Simulation summary

Calculations on TeSe (C2) with DFT (PBE) yield a cell length a of 13.44 Å, a lattice parameter b of 4.391 Å, a unit-cell edge length c of 7.778 Å, a mass per unit volume of 5.470 g cm⁻³, a ⟨dNN⟩ of 2.639 Å and an angle β between the conventional lattice vectors a and c of 124.9 °.

With DFT (PBEsol), we obtain for the (11-20) facet of rhombohedral CdHgSTe (#160) (8.7 Å film) an E_vac − E_CBM of 4.46 eV.

Calculations on rhombohedral K3NbSe4 (#161) with PBE0@PBE yield a calculated Eg of 3.52 eV.

With DFT (PBEsol), we obtain for monoclinic Cd2Sn2AsP3 (#5) an energy of mixing ΔE_mix (reference states: CdSnP2 and CdSnAs2, both in space group I-42d) of 2.430 meV per atom.

Calculations on a neutral Al vacancy (site 3 of 4) in TiTaAl4 (Amm2) (36-atom cell, from the pure elements) with SevenNet-l3i5 (machine-learned potential) yield an E_form of 2.20 eV.

Calculations on γ-Ir2Zn11 with DFT (PBE) (remark: doubtful: it includes the strain energy of another functional's geometry) yield an E_form of -0.15 eV atom⁻¹.

With MACE-MPA-0 (machine-learned potential), we obtain for the (101) facet of tetragonal Na2Zn (#140) (9.0 Å film) a surface energy σ of 0.24 J/m².

With PBE+D3(BJ), we obtain for the (110) surface of Ba3Sr (Fm-3m) (3.4 Å film) a WF of 2.37 eV.